1. ordered Ba₀.₂₅Sr₀.₂₅Ca₀.₅In (space group R3̄m, #166): r²SCAN Ba-5d N(E_F) per eV per Ba atom 0.37, Sr-4d N(E_F) per eV per Sr atom 0.26, Ca-3d N(E_F) per eV per Ca atom 0.35, In-5s N(E_F) per eV per In atom 0.049, In-5p N(E_F) per eV per In atom 0.51
2. Nb-V-Mo-Fe compound NbVMoFe (space group F4̄3m, #216): r²SCAN Nb-4d N(E_F) per eV per Nb atom 0.53, V-3d N(E_F) per eV per V atom 0.60, Mo-4d N(E_F) per eV per Mo atom 0.33, Fe-3d N(E_F) per eV per Fe atom 0.54